DFT results

With r2SCAN + Landauer transport, we obtain for B at the (10-12)[1-210] symmetric tilt grain boundary in hcp Ru (interstitial, 1.46 solute atoms/nm²) (remark: this method missed its lab check on pure metals' clean boundaries; may not be converged) a solute-induced increase in specific grain boundary resistance of -0.015 fΩ m², an ASR (area-specific resistance) of 0.529 fΩ m², a mean electron reflectance of 47.9 % and a ballistic Landauer conductance per unit area of 0.9067 ×10¹⁵ S/m².
Calculations on Ru at the grain boundary of a Σ3 (112)[1-10] symmetric tilt bicrystal of fcc Cu (substitutional solute on the Cu site, 1.6 atoms nm⁻²) with LAK + Landauer transport (remark: the same calculation in r2SCAN missed its lab check on pure metals' clean boundaries; may not be converged) yield a solute-induced increase in specific grain boundary resistance of 0.211 fΩ m², an ASR (area-specific resistance) of 0.320 fΩ m², a mean electron reflectance of 26.5 % and a ballistic Landauer conductance per unit area of 0.8270 ×10¹⁵ S/m².
Calculations on H at the Σ11(113)[1-10] STGB in bcc Mo (interstitial, 1.01 solute atoms/nm²) with r2SCAN + Landauer transport (remark: this method missed its lab check on pure metals' clean boundaries; may not be converged) yield a solute-induced increase in specific grain boundary resistance of -0.009 fΩ m², an ASR (area-specific resistance) of 0.849 fΩ m², a mean electron reflectance of 50.9 % and a ballistic Landauer conductance per unit area of 0.5990 ×10¹⁵ S/m².